Simulation summary

HSE06 gives an O vacancy near the interface of SiO$_{2}$ deposited on the polar faces of GaN (interface 1, GaN (0001) (Ga face)/amorphous SiO$_{2}$, d = 0.7 Å into the SiO$_{2}$) (remark: one site in one model; one charge is only metastable; includes a wider rearrangement of the stack; this method missed its lab check) a transition level above valence band of GaN (-1/-2) of 3.87 eV.